Task: estimate the r²SCAN result for W₄YLa₃B₁₆ (Pm).
Answer: modulus of elasticity in shear 185 GPa and tensile modulus 428 GPa